First-principles data

Ca₂Nb₂O₇ in Fd-3m
functional: an optimally tuned hybrid (PBE-based)
tuned share of exact exchange at short range: 31.5 %
spread of the Wannier function that it's tuned on: 1.16 Å²

behierite (TaBO₄)
functional: an optimally tuned hybrid (PBE-based)
tuned share of exact exchange at short range: 27.0 %
spread of the Wannier function that it's tuned on: 0.98 Å²

CuGaSnSe₄ in I-4
functional: an optimally tuned hybrid (PBE-based)
tuned share of exact exchange at short range: 29.2 %
spread of the Wannier function that it's tuned on: 2.50 Å²

Ba₂Sc₂O₅ in Pbam
functional: an optimally tuned hybrid (PBE-based)
tuned share of exact exchange at short range: 24.8 %
spread of the Wannier function that it's tuned on: 1.54 Å²

BaCuSiTe3 in Pc
functional: an optimally tuned hybrid (PBE-based)
tuned share of exact exchange at short range: 33.0 %
spread of the Wannier function that it's tuned on: 3.49 Å²

Ba₂Zr₇O₁₆ in R-3
functional: an optimally tuned hybrid (PBE-based)
tuned share of exact exchange at short range: 25.0 %
spread of the Wannier function that it's tuned on: 1.45 Å²

Hf₂N₂S in Immm
functional: an optimally tuned hybrid (PBE-based)
tuned share of exact exchange at short range: 16.8 %
spread of the Wannier function that it's tuned on: 1.95 Å²

GeAs₄Te₇ in P-3m1
functional: an optimally tuned hybrid (PBE-based)
tuned share of exact exchange at short range: 18.7 %
spread of the Wannier function that it's tuned on: 7.13 Å²

HfZrO₄ in P2₁/c
functional: an optimally tuned hybrid (PBE-based)
tuned share of exact exchange at short range: 26.7 %
spread of the Wannier function that it's tuned on: 1.14 Å²

BaCu2O2 in I41/amd, permittivity: HSE06
functional: an optimally tuned hybrid (PBE-based, from HSE06's permittivity)
tuned share of exact exchange at short range: 27.6 %
spread of the Wannier function that it's tuned on: 1.08 Å²

Cu₂BeSnSe₄ in I-4
functional: an optimally tuned hybrid (PBE-based)
tuned share of exact exchange at short range: 25.2 %
spread of the Wannier function that it's tuned on: 4.02 Å²

Pb4SiS6 in Cc
functional: an optimally tuned hybrid (PBE-based)
tuned share of exact exchange at short range: 26.3 %
spread of the Wannier function that it's tuned on: 2.80 Å²

CuHgTeI in Pna2₁
functional: an optimally tuned hybrid (PBE-based)
tuned share of exact exchange at short range: 26.9 %
spread of the Wannier function that it's tuned on: 0.68 Å²

CaSnGeO₅ in C2/c
functional: an optimally tuned hybrid (PBE-based)
tuned share of exact exchange at short range: 27.0 %
spread of the Wannier function that it's tuned on: 0.93 Å²

AgZn2GaSe4 in I-42m
functional: an optimally tuned hybrid (PBE-based)
tuned share of exact exchange at short range: 32.8 %
spread of the Wannier function that it's tuned on: 2.39 Å²

Mg(SH)I in P6₃mc
functional: an optimally tuned hybrid (PBE-based)
tuned share of exact exchange at short range: 50.3 %
spread of the Wannier function that it's tuned on: 2.89 Å²